crystal & symmetry & functional & DOS near E$_F$ (about ±0.4 eV) [states/eV per atom] & spin polarisation near the Fermi level [%] & largest local spin magnetic moment μ$_{spin}$ [μB] \\
\hline
monoclinic HfVSi$_4$C$_6$ & Cm & r²SCAN & 0.109 & 86.66 & 0.990 \\